First-principles data

PtSSe, ultrathin sheet, both in-plane lattice constants changed by -1.5% by r2SCAN meta-GGA → E_vac − E_VBM 6.15 eV